First-principles data

We ran r2SCAN+rVV10 on R-3c AlF3(10-14) on Pm-3m FeCo(110) (remark: this method missed its lab check) and found that its normal component of the film's electronic dielectric tensor is 1.99. We ran r2SCAN+rVV10 on epitaxial SrZrO3/Ge (100), with 4 added O atoms (remark: not checked against measurements) and found that its normal component of the film's electronic dielectric tensor is 4.37. We ran r2SCAN+rVV10 on amorphous SiO2 on 4H-SiC(11-20), slab 3 of 3 (remark: not checked against measurements) and found that its normal component of the film's electronic dielectric tensor is 2.00. We ran r2SCAN+rVV10 on R-3c LaAlO3 (01-12) (distorted by relaxation)/1L WS2 (remark: this method missed its lab check) and found that its normal component of the film's electronic dielectric tensor is 4.41. We ran r2SCAN+rVV10 on Fm-3m CaF2 (110)/P63mc MoN (10-10) (remark: this method missed its lab check) and found that its normal component of the film's electronic dielectric tensor is 2.21. When Pca21 ZrO2 (100)/Im-3m Mo (100) is calculated with r2SCAN+rVV10 (remark: this method missed its lab check), the normal component of the film's electronic dielectric tensor is 4.91. When I-42d SiO2 (001) (distorted by relaxation)/Fm-3m TaN (100) is calculated with r2SCAN+rVV10 (remark: this method missed its lab check), the normal component of the film's electronic dielectric tensor is 2.25. We ran r2SCAN+rVV10 on Pnma YScO3 (001)/P63/mmc Co (10-11), which rearranged (remark: this method missed its lab check) and found that its normal component of the film's electronic dielectric tensor is 4.44. We ran r2SCAN+rVV10 on Fm-3m MgO (100)/Im-3m Fe (100) (remark: this method missed its lab check) and found that its normal component of the film's electronic dielectric tensor is 3.02. We ran r2SCAN+rVV10 on Pnma SrZrO3(010) on P-6m2 WC(10-10) (remark: this method missed its lab check) and found that its normal component of the film's electronic dielectric tensor is 4.25. When P42/mnm MgF2 (100)/Fm-3m Ag (100) is calculated with r2SCAN+rVV10 (remark: this method missed its lab check), the normal component of the film's electronic dielectric tensor is 1.96. We ran r2SCAN+rVV10 on P42/nmc ZrO2 (001) (distorted by relaxation)/Fm-3m HfN (100) (remark: this method missed its lab check) and found that its normal component of the film's electronic dielectric tensor is 4.87. We ran r2SCAN+rVV10 on Fm-3m SrF2 (110)/Im-3m Nb (110) (remark: this method missed its lab check) and found that its normal component of the film's electronic dielectric tensor is 2.18. We ran r2SCAN+rVV10 on P42/mnm MgF2 (100)/Im-3m W (110) (remark: this method missed its lab check) and found that its normal component of the film's electronic dielectric tensor is 1.96. We ran r2SCAN+rVV10 on Pn-3m SiC2N4(111), distorted by relaxation, on P63/mmc Co(10-10) (remark: this method missed its lab check) and found that its normal component of the film's electronic dielectric tensor is 2.40. When P41212 SiO2(101) on P63/mmc Co(0001) is calculated with r2SCAN+rVV10 (remark: this method missed its lab check), the normal component of the film's electronic dielectric tensor is 2.25.